crystal; functional; remark; result
the gas-phase ligand exchange SiHCl3 + Al(C2H5)3 → SiHCl2CH2CH3 + Al(C2H5)2Cl; PW6B95-D3(BJ)//ωB97X-D3(BJ); not checked against measurements; H(products) − H(reactants) at 298 K -104.3 kJ/mol
protonolysis reaction SiH2Cl2(g) + H2O2(g) → SiH2ClOOH(g) + HCl(g); PW6B95-D3(BJ)//ωB97X-D3(BJ); -; H(products) − H(reactants) at 298 K 2.0 kJ/mol
the gas-phase reaction Al(CH3CH(CH2)CH3)2(N(CH3)2) → AlH(CH3CH(CH2)CH3)(N(CH3)2) + CH3C(CH2)CH3; CCSD(T)//PBE0-D3(BJ); the same calculation in ωB97M-V missed its lab check; 298 K enthalpy of reaction 101.1 kJ/mol
the gas-phase protolysis GaF3 + N2H4 → Ga(NH2NH)F2 + HF; PW6B95-D3(BJ)//ωB97X-D3(BJ); -; H(products) − H(reactants) at 298 K 30.1 kJ/mol